Simulation summary

amorphous HfO2 with 6.7 F per nm², surface Hf atom (bonded to 5 O, and to F of the adsorbate; 4.0 Å below the adsorbate-free surface's top heavy atom) beside reacted XeF2 (split into Xe (with no bond to the surface) and 2 × F (on Hf)), coverage 0.84 per nm² by r2SCAN on r2SCAN+rVV10 geometries (remark: one small patch, and a learned potential made the glass; the surface is metastable, as it has a lower form; other products may be lower) → Bader charge of Hf (ground state) 2.61 e, Bader charge of Hf (with the core hole, counting its charge) 2.77 e